Calculated properties

Br-covered RuAl(110) (1.0 Br/nm² on the terrace), etch step *Ru + *Br → RuBr(g) (the Ru is an adatom, and takes Br from the terrace), surface area of 1.00 nm² per cell by r2SCAN+rVV10 (remark: r2SCAN+rVV10's magnetism here may be an artefact) -> ruthenium-bromine distance in the transition-state geometry, for the bond that forms 2.83 angstrom, Ru-Br distance at the transition state, a bond that the reaction breaks, shorter of two 2.79 angstrom, Ru–Br distance at the saddle point, longer of two bonds broken by the reaction 2.79 angstrom, lower bound on the imaginary frequency of the transition state 54 cm^-1